I substituting for Te (site 2 of 2) in Hf4TaS6Te4 (space group P-3m1) (1 in 16) was studied in rVV10, where its density of states N(E) averaged over approximately E_F ± 0.4 eV equals 0.388 states/eV per atom.
Within rev-vdW-DF2, the point defect W_Mo (site 2 of 2) in monoclinic niobium molybdenum titanium nitride NbMo2TiN4 (space group P2/m, #10) (x_W = 12.5%) is found to have a density of states N(E) averaged over approximately E_F ± 0.4 eV of 0.340 states/eV per atom.
Within PBE, monoclinic Ti5C2N3 (space group C2/m, #12) is found to have a density of states N(E) averaged over approximately E_F ± 0.4 eV of 0.332 states/eV per atom.
Within r2SCAN+D3(BJ), the point defect Bi_Te in trigonal PtTe2 (platinum ditelluride) (space group P-3m1, #164) (1-in-18 replacement) is found to have a density of states N(E) averaged over approximately E_F ± 0.4 eV of 0.318 states/eV per atom.
Within PBE, the neutral point defect Vac_Pt (site 2 of 3) in trigonal IrPt3Al6 intermetallic (space group P3m1, #156) (supercell of 30 atoms) is found to have a density of states N(E) averaged over approximately E_F ± 0.4 eV of 0.264 states/eV per atom.
beta-Ti3Au was studied in LDA, where its density of states N(E) averaged over approximately E_F ± 0.4 eV equals 1.133 states/eV per atom.
A neutral Si vacancy (site 1 of 4) in Si2CGe (space group P3m1) (32-atom cell) was studied in optB88-vdW, where its density of states N(E) averaged over approximately E_F ± 0.4 eV equals 0.183 states/eV per atom.
Within LDA, the neutral point defect Vac_Li in cubic LiGa intermetallic (space group Fd-3m, #227) (supercell of 32 atoms) is found to have a density of states N(E) averaged over approximately E_F ± 0.4 eV of 0.096 states/eV per atom.
Within r2SCAN, rhombohedral In4Te3 (tetraindium tritelluride) (space group R-3m, #166) (remark: doubtful) is found to have a density of states N(E) averaged over approximately E_F ± 0.4 eV of 0.429 states/eV per atom.
Within PBE, monoclinic magnesium cadmium copper oxide MgCdCu2O4 (space group Pm, #6) (remark: doubtful: the run may have ended in a false, metastable or unconverged electronic or spin state) is found to have a density of states N(E) averaged over approximately E_F ± 0.4 eV of 0.652 states/eV per atom and a maximum atom-resolved spin moment of 0.000 μB.
orthorhombic Mn2PtNi9 intermetallic (space group Cmmm, #65) was studied in PBE, where its density of states N(E) averaged over approximately E_F ± 0.4 eV equals 1.249 states/eV per atom, its spin polarization near the Fermi level equals -17.22 % and its maximum atom-resolved spin moment equals 3.112 μB.
Within r2SCAN, the point defect Tl_K in cubic K2WCl6 (potassium hexachlorotungstate(IV)) (space group Fm-3m, #225) (1-in-8 replacement) (remark: doubtful) is found to have a density of states N(E) averaged over approximately E_F ± 0.4 eV of 0.779 states/eV per atom.
YNiPt4 (space group Cmmm) was studied in vdW-DF-cx, where its density of states N(E) averaged over approximately E_F ± 0.4 eV equals 0.801 states/eV per atom.
Within PBE, the point defect Cd_Na (14-fold site) in alpha-NaHg (x_Cd = 12.5%) is found to have a density of states N(E) averaged over approximately E_F ± 0.4 eV of 0.384 states/eV per atom.
tetragonal Sn2AsP (space group P4/mmm, #123) was studied in r2SCAN (remark: doubtful), where its density of states N(E) averaged over approximately E_F ± 0.4 eV equals 0.304 states/eV per atom.
hexagonal Be3Ga intermetallic (space group P-6m2, #187) was studied in PBE, where its density of states N(E) averaged over approximately E_F ± 0.4 eV equals 0.211 states/eV per atom.